Computed values

crystal, symmetry, theory, average Bader volume per Pd atom [Å3], average Bader volume per Ga atom [Å3], average Bader volume per As atom [Å3], average Bader volume per Te atom [Å3]
Pd7GaAs2Te2, "I4/mmm, tetragonal", r²SCAN, 17.3, 12.3, 19.6, 26.6